Calculated properties

Calculations on Al5CoCu2NiRu (space group Amm2) (-1.2% uniaxial strain parallel to [001]) with PBEsol yield a longest Co bond length in the first coordination shell of 2.996 angstrom and a mean transverse normal strain of 0.338 %.
With PBEsol, we obtain for Co4Ir2MoTa (space group Cmmm) (+1.5% uniaxial strain parallel to [001]) a longest Co bond length in the first coordination shell of 2.631 angstrom and a mean transverse normal strain of -0.484 %.
Calculations on Co2FeMnNi (space group Fmm2) (-1.2% (001) biaxial strain) with PBEsol yield a longest Co bond length in the first coordination shell of 2.414 angstrom and an εzz (z normal to the (001) plane) of 0.926 %.
Calculations on Co7RuTa4 (space group P2/m) (-1.2% (001) biaxial strain) with PBEsol yield a longest Co bond length in the first coordination shell of 2.851 angstrom and an εzz (z normal to the (001) plane) of 1.174 %.
Calculations on cobalt digermanide (CoGe2) (space group C2/m) (+2% (001) biaxial strain) with r2SCAN yield a longest Co bond length in the first coordination shell of 2.582 angstrom and an εzz (z normal to the (001) plane) of -1.839 %.
With PBEsol, we obtain for Co3Ni4Pd (space group C2/m) (at a pressure of 2.5 GPa) a longest Co bond length in the first coordination shell of 2.616 angstrom and a ΔV/V0 of -1.072 %.
With PBEsol, we obtain for Co4Ir (space group C2/m) (-2.4% uniaxial strain parallel to [100]) a longest Co bond length in the first coordination shell of 2.611 angstrom and a mean transverse normal strain of 0.532 %.
Calculations on CoPd2 (space group Immm) (+1.5% (001) biaxial strain) with PBEsol yield a longest Co bond length in the first coordination shell of 2.720 angstrom and an εzz (z normal to the (001) plane) of -1.306 %.
With r2SCAN, we obtain for Co5Ni (space group Cmmm) (-0.8% uniaxial strain parallel to [100]) a longest Co bond length in the first coordination shell of 2.486 angstrom and a mean transverse normal strain of 0.324 %.
Calculations on Co2Si3Ti3 (space group Cmcm) (-1.2% uniaxial strain parallel to [010]) with r2SCAN yield a longest Co bond length in the first coordination shell of 2.336 angstrom and a mean transverse normal strain of 0.354 %.
Calculations on FeCo2B (space group Pnma) with PBEsol yield a longest Co bond length in the first coordination shell of 2.032 angstrom.
Calculations on Ag2Co5Ir (space group Amm2) with PBEsol yield a longest Co bond length in the first coordination shell of 2.720 angstrom.
Calculations on CoNiSi4 (space group Pmmn) (+1.5% (100) biaxial strain) with r2SCAN yield a longest Co bond length in the first coordination shell of 2.326 angstrom and an εzz (z normal to the (100) plane) of -1.200 %.
With r2SCAN, we obtain for CoGaGe (space group Pnma) (-2.25% (001) biaxial strain) a longest Co bond length in the first coordination shell of 2.627 angstrom and an εzz (z normal to the (001) plane) of 2.127 %.
Calculations on CoCuO7P2 (space group C2) (at a pressure of 8 GPa) with PBEsol yield a longest Co bond length in the first coordination shell of 2.030 angstrom and a ΔV/V0 of -5.183 %.
Calculations on CoFe5Pt6 (space group Cmmm) (at a pressure of 2.5 GPa) with PBEsol yield a longest Co bond length in the first coordination shell of 2.645 angstrom and a ΔV/V0 of -0.986 %.
Calculations on Al3CoNi (space group Imm2) (-1% (100) biaxial strain) with r2SCAN yield a longest Co bond length in the first coordination shell of 2.434 angstrom and an εzz (z normal to the (100) plane) of 0.803 %.
Calculations on Co3In12Ni (space group Amm2) (at a pressure of 1.5 GPa) with r2SCAN yield a longest Co bond length in the first coordination shell of 2.912 angstrom and a ΔV/V0 of -1.815 %.
With r2SCAN+rVV10, we obtain for C16Co3CrNO14 (space group P21/m) (at a pressure of 4 GPa) a longest Co bond length in the first coordination shell of 1.874 angstrom and a ΔV/V0 of -15.88 %.
With PBEsol, we obtain for IrCo5Ni (space group Cmmm) (+2% biaxial strain in the (100) plane) a longest Co bond length in the first coordination shell of 2.587 angstrom and an εzz (z normal to the (100) plane) of -2.276 %.
With PBEsol, we obtain for V3Mn2ReCo3Pt3 (space group P-1) (-1.5% biaxial strain in the (100) plane) (remark: doubtful) a longest Co bond length in the first coordination shell of 2.649 angstrom and an εzz (z normal to the (100) plane) of 0.964 %.
With PBEsol, we obtain for Co7Nb2 (space group C2/m) (+1.6% (100) biaxial strain) a longest Co bond length in the first coordination shell of 2.792 angstrom and an εzz (z normal to the (100) plane) of -2.569 %.
Calculations on Ru3CoAgAl4 (space group Fmm2) (+3.6% biaxial strain in the (001) plane) with r2SCAN yield a longest Co bond length in the first coordination shell of 3.209 angstrom and an εzz (z normal to the (001) plane) of -4.245 %.
Calculations on Co5Mn3 (space group Pmm2) with PBEsol yield a longest Co bond length in the first coordination shell of 2.453 angstrom.
Calculations on Co2NiRhW2 (space group C2) (-0.8% (001) biaxial strain) with r2SCAN yield a longest Co bond length in the first coordination shell of 2.691 angstrom and an εzz (z normal to the (001) plane) of 0.565 %.
With PBEsol, we obtain for Co2Mn3Ni7 (space group Pmmm) (-2.25% uniaxial strain parallel to [100]) a longest Co bond length in the first coordination shell of 2.502 angstrom and a mean transverse normal strain of 0.872 %.
With PBEsol, we obtain for Co2FeMn3Ni6 (space group Pmm2) (-1% (001) biaxial strain) a longest Co bond length in the first coordination shell of 2.485 angstrom and an εzz (z normal to the (001) plane) of 0.546 %.
With PBEsol, we obtain for FeCo10Ni (space group Pmm2) (at 10 GPa) a longest Co bond length in the first coordination shell of 2.443 angstrom and a ΔV/V0 of -3.814 %.
Calculations on CoGeV (space group Pnma) (-1.6% (001) biaxial strain) with r2SCAN yield a longest Co bond length in the first coordination shell of 2.878 angstrom and an εzz (z normal to the (001) plane) of 1.411 %.
With r2SCAN, we obtain for Ta4CoCu3Al4 (space group Amm2) (at 15 GPa) a longest Co bond length in the first coordination shell of 2.834 angstrom and a ΔV/V0 of -6.652 %.
Calculations on CoCu8Ti7 (space group Pmm2) (+1.5% uniaxial strain parallel to [001]) with r2SCAN yield a longest Co bond length in the first coordination shell of 3.079 angstrom and a mean transverse normal strain of -0.568 %.
With r2SCAN, we obtain for Ag3Co3W2 (space group Amm2) (at a pressure of 7.5 GPa) (remark: doubtful) a longest Co bond length in the first coordination shell of 2.886 angstrom.